| formula | system | method | remark | result |
|---|---|---|---|---|
| N diffusion along the Σ5 (001) twist grain boundary in fcc Ir | - | r2SCAN | this method missed its lab check | activation energy for migration of interstitial N along [310] 1.78 eV; activation energy for migration of interstitial N along [-130] 1.78 eV |
| interphase-boundary diffusion of N along coincidence-matched Cu(111)/O-terminated α-quartz SiO2(0001) | surface cell ratio 4:1, misorientation 0°, ε1 = 2.8% and ε2 = 2.8% in SiO2 | r2SCAN | this method missed its lab check; an idealized interface; some host atoms leave their sites in the lowest form | activation energy for migration of interstitial N along [-101] 0.55 eV; activation energy for migration of interstitial N along [1-21] 0.55 eV |
| intergranular diffusion of N along the Σ9 (221)[1-10] symmetric tilt boundary in fcc Rh | - | RPBE | the same calculation in r2SCAN missed its lab check | activation energy for migration of interstitial N along [1-10] 0.62 eV; activation energy for migration of interstitial N along [11-4] 1.36 eV |